Calculated properties

* ScAg₈ (space group No. 139): PET-OMat-S (machine-learned potential) formation energy -0.1 eV atom⁻¹
* BaCd2 (space group Imma), Sr substituting for Ba, 1 in 8: DFT (r2SCAN) energy of substitution 0.0 eV
* Y4OsBr4 (space group C2/c), Co substituting for Os, 1 in 4: DFT (r2SCAN) energy of substitution 1.4 eV
* Ti₅Sb₃ (space group No. 193), tungsten incorporated on the titanium sublattice (8-fold site), sublattice concentration 1/20: DFT (r2SCAN) density of states N(E) averaged over approximately E_F ± 0.4 eV 0.752 states/eV per atom, spin polarisation near the Fermi level 13.25 %, net μ_spin per cell 6.921 μB, largest local magnetic moment (spin contribution) 0.567 μB